Calculated properties

- MoAl2 (P6422): DFT-PBEsol (remark: without LO-TO splitting) highest Γ-point phonon frequency 366 cm⁻¹